ωB97M-V//ωB97X-D3(BJ) gives the reaction ZrF(NH2)(g) → Zr(NH2)(g) + F(g) (remark: not checked against measurements; a ground state's spin is unsure) a bond dissociation energy at 0 K of 6.59 eV.
CCSD(T)//ωB97X-D3(BJ) gives the gas-phase dissociation BMe2(NSi2H6) → BMe2 + NSi2H6 (remark: not checked against measurements) a bond dissociation energy at 0 K of 5.83 eV.